According to optB88-vdW//rev-vdW-DF2, CHCHCH adsorbed on Si-terminated IrSi(011) (axes b < a < c) (remark: the same calculation in rev-vdW-DF2 missed its lab check) has a formation energy (reference species: CH4(g), H2(g)) of 2.97 eV. According to RPBE + Boltzmann transport, beta-MoB (Cmcm) (remark: the same calculation in r2SCAN missed its lab check) has a ρ_a(673 K), phonon-limited of 44.6 μΩ·cm, a ρ_b(673 K), phonon-limited of 35.4 μΩ·cm, an electron-phonon resistivity at 673 K along [001] of 30.0 μΩ·cm and a direction-averaged phonon-limited resistivity at 673 K of 35.7 μΩ·cm. At the DFT-r2SCAN level, Pt_i in amorphous W2N (optimized from starting points in the largest free-volume pockets, avg. over sites) (remark: a learned potential made the glass) shows a Q_B(Pt) at the TS of the lowest-E_a hop of -0.70 e, an atomic volume of Pt from Bader analysis, saddle point of the easiest hop of 19.6 Å³, a magnetic moment of Pt at the saddle point of the lowest-barrier hop of 0.0 μ_B and a d_min(Pt–X), X = any atom, at the lowest-energy-barrier saddle point of 2.19 Å. At the transition-state theory on HSE06-D3(BJ)//r2SCAN+rVV10 level, the reaction WF6 → WF5* + F* (opening one of the surface's Si-O bonds) on amorphous SiO2 with 4.1 OH per 100 Å² of surface (1.45 nm² periodic slab, gas held at 10 Pa) (remark: r2SCAN+rVV10 missed its lab check on sticking probabilities; one patch of a glass that a learned potential made; the product can fall back, so it assumes a further step that takes 1 s; the slab has a lower form; with estimated vibrations) shows a log10(r_net / s⁻¹) per site at 150 °C, competing reactions neglected of -6.4, a log10(r_net / s⁻¹) per site at 250 °C, competing reactions neglected of -5.4, a log10(r_net / s⁻¹) per site at 350 °C, competing reactions neglected of -5.4 and a log10(r_net / s⁻¹) per site at 450 °C, competing reactions neglected of -6.6.